Q: What does r²SCAN give for AlP (F-43m) with Zn on 3.12% of the Al sites (7.6×10²⁰ cm⁻³) (periodic array of neutral dopants, at the undoped r2SCAN lattice, no spin-orbit coupling) (remark: the same calculation in HSE06 missed its lab check)?
A: The calculated ΔEg (undoped host, same hole density, jellium background) is 0.027 eV, the optical mass m_opt with the acceptors replaced by host atoms and jellium at the same hole count is 0.645 mₑ and the unscreened plasma frequency ħω_p (undoped host, same hole density, compensating jellium) is 1.27 eV.

Q: What does LAK on r2SCAN geometries give for Be-doped GaAlAs2 (P-4m2, 1.4×10²¹ cm⁻³, 12.5% of Ga sites substituted) (ordered alloy, periodically repeated neutral dopants, lattice constants fixed at the undoped r2SCAN values, no SOC) (remark: the same calculation in HSE06 missed its lab check)?
A: The calculated ΔEg (undoped host, same hole density, jellium background) is 0.018 eV, the blue shift of the absorption edge of the undoped host at the same hole concentration in jellium is 0.340 eV, the optical mass m_opt with the acceptors replaced by host atoms and jellium at the same hole count is 0.529 mₑ and the unscreened plasma frequency ħω_p (undoped host, same hole density, compensating jellium) is 1.89 eV.

Task: estimate the HSE06 on r2SCAN geometries result for GaP:Ge (F-43m, [Ge] = 1.5×10²¹ cm⁻³, 6.25% of the P sublattice) (periodic dopants in the neutral charge state, lattice vectors of the r2SCAN-relaxed undoped host, spin-orbit effects omitted) (remark: this method missed its lab check).
Answer: calculated ΔEg (undoped host, same hole density, jellium background) 0.012 eV, optical mass m_opt with the acceptors replaced by host atoms and jellium at the same hole count 0.475 mₑ and unscreened plasma frequency ħω_p (undoped host, same hole density, compensating jellium) 2.12 eV

Task: estimate the r²SCAN result for hexagonal wurtzite-phase CdSe, space group P6₃mc (No. 186), with Cl on 6.25% of the Se sites (1.1×10^21 cm^-3) (ordered neutral dopants, r2SCAN+rVV10 lattice parameters of the pristine host, spin-orbit coupling neglected) (remark: the same calculation in HSE06 missed its lab check).
Answer: calculated Eg(charged) − Eg(neutral) for the undoped host with as many extra electrons in jellium -0.033 eV, blue shift of the absorption edge of the undoped host at the same electron concentration in jellium 1.533 eV, optical effective mass of the undoped host with the same number of electrons added in a jellium background 0.469 mₑ and intraband plasma frequency of the pure host at equal electron doping with a homogeneous neutralizing background 1.80 eV

Task: estimate the HSE06 on r2SCAN geometries result for hexagonal wurtzite-phase CdS, space group P6₃mc (No. 186), with Ga on 6.25% of the Cd sites (1.2×10^21 cm^-3) (ordered neutral dopants, r2SCAN+rVV10 lattice parameters of the pristine host, spin-orbit coupling neglected) (remark: this method missed its lab check).
Answer: calculated Eg(charged) − Eg(neutral) for the undoped host with as many extra electrons in jellium -0.145 eV, blue shift of the absorption edge of the undoped host at the same electron concentration in jellium 1.535 eV, optical effective mass of the undoped host with the same number of electrons added in a jellium background 0.469 mₑ and intraband plasma frequency of the pure host at equal electron doping with a homogeneous neutralizing background 1.92 eV

Q: What does TASK on r2SCAN geometries give for Bi-doped ZnO (P63mc, 6.25% of Zn sites substituted, 2.6×10²¹ cm⁻³) (periodic dopants in the neutral charge state, lattice vectors of the r2SCAN-relaxed undoped host, spin-orbit effects omitted) (remark: the same calculation in HSE06 missed its lab check)?
A: The calculated Eg(charged) − Eg(neutral) for the undoped host with as many extra electrons in jellium is -0.145 eV, the blue shift of the absorption edge of the undoped host at the same electron concentration in jellium is 1.833 eV, the optical effective mass of the undoped host with the same number of electrons added in a jellium background is 0.556 mₑ and the intraband plasma frequency of the pure host at equal electron doping with a homogeneous neutralizing background is 2.56 eV.

Q: What does r²SCAN give for GaSb (F-43m) with Sn on 6.25% of the Ga sites (1.1×10²¹ cm⁻³) (periodic array of neutral dopants, at the undoped r2SCAN+rVV10 lattice, no spin-orbit coupling) (remark: the same calculation in HSE06 missed its lab check)?
A: The calculated Eg(charged) − Eg(neutral) for the undoped host with as many extra electrons in jellium is 0.000 eV.

Q: What does LAK on r2SCAN geometries give for In2O3 (Ia-3) with Re on 3.12% of the In sites (9.5×10²⁰ cm⁻³) (periodic array of neutral dopants, site beside 6 O, at the undoped r2SCAN lattice, site symmetry -3, no spin-orbit coupling) (remark: the same calculation in HSE06 missed its lab check)?
A: The calculated Eg(charged) − Eg(neutral) for the undoped host with as many extra electrons in jellium is -0.006 eV, the blue shift of the absorption edge of the undoped host at the same electron concentration in jellium is 1.180 eV, the optical effective mass of the undoped host with the same number of electrons added in a jellium background is 0.392 mₑ and the intraband plasma frequency of the pure host at equal electron doping with a homogeneous neutralizing background is 1.83 eV.